DFT results

cubic intermetallic Rh$_2$CoAl (Fm$\bar{3}$m, no. 225), (110) facet, 8.3-Å-thick slab by LDA (remark: doubtful) -> near-E$_F$ spin polarization -65.67 %
Mg2CdZn3Te6 (P1), In substituting for Mg (site 2 of 2), 1 in 4 by r2SCAN -> unit cell dimension a 4.452 Å, b 7.285 Å, c-axis lattice parameter 11.97 Å, average distance from the dopant site to its 4 nearest neighbors 2.965 Å, relative change in mean atomic volume 1.510 %
rhombohedral intermetallic Pt$_3$Cu$_5$ (R$\bar{3}$m, no. 166), Ga$_\text{Pt}$, site fraction 1/12 by r2SCAN+SOC -> density of states N(E) averaged over approximately E$_F$ ± 0.4 eV 0.441 states/eV per atom
cubic Ag$_4$TeO$_4$S (P2$_1$3, no. 198), P$_\text{S}$, site fraction 1/4 by r2SCAN -> energy of substitution -2.01 eV
tetragonal SrGeN$_2$ (I$\bar{4}$2d, no. 122), (110) facet, 4.0-Å-thick slab by PBEsol -> ionization potential 3.86 eV
ZnSnAsSb (Cc) by r2SCAN -> calculated gap between the highest occupied and lowest unoccupied levels 0.121 eV
monoclinic Nb$_2$Mo$_2$CN$_3$ (P2/m, no. 10), (110) facet, 7.6-Å-thick slab by HSEsol -> WF 3.68 eV
rhombohedral intermetallic SrCoNi$_2$ (R$\bar{3}$m, no. 166), (11$\bar{2}$0) facet, 4.0-Å-thick slab by r2SCAN -> total magnetic moment per atom 0.80 μ_B/atom